Compound  Case  Functional  Remark  Distance from the attacked B to the leaving C [Å]  Distance from the attacked B to the molecule's attacking H [Å]  Distance from the molecule's attacking H to the transferred H [Å]  Distance from the leaving C to the transferred H [Å]
amorphous SiBCN with 8% H (modelled as Si28B24N54C8H10)  reaction B-C + H2 → B-H + H-C of one molecule with one B-C bond, at one 1.64 Å bond picked for a low transition state, with the attacked B bonded to 1 N and 2 C, and the leaving C to 2 B and 2 Si at angles of 91°, 117° and 121° to the bond, in the product  r2SCAN+rVV10  the glass is a bond-switching model  2.87  1.20  2.09  1.10